compound  symmetry  theory  remark  maximum zone-center phonon frequency (no LO-TO splitting) [1/cm]
scandium gallium aluminum nitride ScGaAlN3  P3m1  PET-OMat-S (machine-learned potential)  without LO-TO splitting  680